Simulation summary

Formula & System & Functional & Remark & E_opt(-1 → 0) above EV of 4H-SiC [eV] & Lattice relaxation energy following the vertical -1 → 0 transition [eV] & Configuration coordinate displacement ΔQ for the 0/-1 transition [amu^½ Å] \\
\hline
C_Si defect near the polar-face SiO₂/4H-SiC interface & SiO₂/4H-SiC(0001) (Si face) interface 1, site in the 4H-SiC 3.2 Å from the interface, 4 C neighbours & HSE06 hybrid DFT & one site in one model; one charge is only metastable; this method missed its lab check; includes rebonding & 2.25 & 1.14 & 4.9 \\